[LAK on r2SCAN geometries] non-crystalline InGaZnO4, O atom (bonded to 2 In, 1 Ga and 1 Zn; 2.92 Å from the defect) at an O vacancy holding one H (charge +1; as H on metal; the missing O was bonded to 3 In and 1 Ga; nearest metals In at 2.2 Å, Ga at 2.3 Å, In at 2.3 Å, In at 2.7 Å and Ga at 3.6 Å) (remark: such values missed their lab check; a learned potential made the glass): electric quadrupole coupling constant C_Q of the O-17 nucleus = -3.34 MHz
[DFT-LDA] t-Hf0.5Zr0.5O2:Sr (P42/nmc) with 3.12% Sr on the cation sublattice and 1.56% charge-compensating V_O on the O sublattice, 0 GPa, Zr16Hf15SrO63 quasirandom supercell, single configuration (remark: not checked against measurements; the tetragonal cell is distorted, and is tetragonal only on average): shortest edge length of the pseudo-cubic unit cell = 5.036 Å, bpc (apc ≤ bpc ≤ cpc) = 5.037 Å, largest pseudocubic lattice parameter = 5.109 Å
[rev-vdW-DF2] adsorbed CCHCHCHCHC on the silicon-terminated (210) surface of TiSi (indexed with b < c < a) (remark: this method missed its lab check): formation energy relative to CH4(g) and H2(g) = 6.62 eV
[PBEsol + harmonic transition-state theory on rescaled r2SCAN geometries and vibrations] TiSi2 (space group Fddd), diffusion of interstitial N, a < b < c, along [010], the fastest diffusion direction (remark: not checked against measurements): base-10 logarithm of the diffusivity D (m²/s) at 100 °C = -17.6, base-10 logarithm of the diffusivity D (m²/s) at 400 °C = -12.5, base-10 logarithm of the diffusivity D (m²/s) at 800 °C = -10.1, apparent activation energy of the diffusion coefficient at 400 °C = 0.85 eV, log10 of the diffusion pre-exponential factor D0 (m²/s) at 400 °C = -6.1
[ωB97M-V/C-PCM//B3LYP-D4] the aqueous cleavage of the Si-N bond of Si(NH2)F2-NHSiH3 (a cluster model of silicon nitride) by HF, 3 further explicit waters, etchant at 1 mol/L, associative path (remark: this method missed its lab check): ΔG(separated reactants → adduct IM3) at 25 °C = -79.2 kJ/mol, G(TS4) − G(separated reactants) for Si-N cleavage at 25 °C = -47.3 kJ/mol, Gibbs free energy change from the separated reactants to the product complex at 25 °C = -72.7 kJ/mol
[harmonic transition-state theory on RPBE//rev-vdW-DF2] dissociation of Al(N(CH3)2)(CH3)2* into Al(CH3)2* and N(CH3)2* on Al-terminated Al3Ti(110) (remark: only an estimate, as no saddle converged; further bonds break past the saddle): log10(k1/s⁻¹), forward step, T = 200 °C = 7.2, log10(k1/s⁻¹), forward step, T = 300 °C = 8.3, log10(k1/s⁻¹), forward step, T = 400 °C = 9.1, log10 kb (s⁻¹ per site, unit coverages) at 300 °C = 5.8, log10 of the reactive sticking coefficient at 300 °C = -7.7
[r2SCAN meta-GGA] N_O in amorphous In-Ga oxide (In:Ga = 2:1), n-type limit (EF at the CBM), ½N2 and ½O2 reservoirs, O site with pre-defect bonds to In of 2.14, 2.16, 2.20 and 2.38 Å (remark: a learned potential made the glass; not checked against measurements, and a related check on crystals missed; one site in one model): defect formation energy E^f[X^q] for q = +1 = 5.02 eV, defect formation energy E^f[X^q] for q = -1 = 4.02 eV
[r2SCAN+rVV10] OH-containing amorphous SiO2 (OH/Si molar ratio 1/6, cell composition Si36O75H6), reaction Si-OH + NH3 → Si-NH2 + H2O of one molecule with one Si-OH bond, at one 1.61 Å bond picked as typical, with the attacked Si bonded to 4 O, and the leaving O to 1 H and 1 Si at an angle of 125° to the bond, at the transition state (remark: the glass is a bond-switching model): imaginary wavenumber ν̃‡ with the spectator glass atoms fixed = 949 cm⁻¹, leaving-group distance d(Si–O_lg) at the attacked Si = 2.08 Å, distance of the molecule's nitrogen atom from the attacked silicon atom = 1.80 Å, distance of the transferred hydrogen atom from the molecule's nitrogen atom = 1.24 Å, distance between the leaving O and the transferred H = 1.26 Å